Simulation summary

Within r2SCAN, without spin-orbit coupling, over all directions, zincblende GeSi (F-43m) is found to have an effective mass of electrons of 0.29 m₀.

Sr2Zn3O5 (Immm) was studied in HSE06 with spin-orbit coupling where it matters, over all directions, where its effective mass of electrons equals 0.35 m₀.

CdGe2I6 (P-31m) was studied in r2SCAN+rVV10, without spin-orbit coupling, over all directions, where its effective mass of electrons equals 0.54 m₀.

Sr3GeO5 (I4cm) was studied in r2SCAN+rVV10, without spin-orbit coupling, over all directions, where its effective mass of electrons equals 0.42 m₀.

Within HSE06 with spin-orbit coupling where it matters, over all directions, Ag2HgGeTe3S (Cm) is found to have an effective mass of electrons of 0.16 m₀.

Within HSE06 with spin-orbit coupling where it matters, over all directions, In7Te10 (R32) is found to have an effective mass of electrons of 0.42 m₀.

Cu2SiO3 (Cmc2_1) was studied in HSE06 with spin-orbit coupling where it matters, over all directions, where its effective mass of electrons equals 0.72 m₀.

Within r2SCAN, without spin-orbit coupling, over all directions, AlAsO4 (I-4) is found to have an effective mass of electrons of 0.57 m₀.

Within HSE06 with spin-orbit coupling where it matters, Sr2PrInTe5 (Cmc21) (carriers: both) (remark: without spin-orbit coupling) is found to have an effective mass of electrons of 0.31 m₀.

In6TeO12 (R-3) was studied in HSE06 with spin-orbit coupling where it matters, over all directions, where its effective mass of electrons equals 0.23 m₀.

Within HSE06 with spin-orbit coupling where it matters, over all directions, MgGa2SiN4 (Pmn2_1) is found to have an effective mass of electrons of 0.29 m₀.

Within r2SCAN, without spin-orbit coupling, over all directions, Li2SnGeS4 (Cm) is found to have an effective mass of electrons of 0.61 m₀.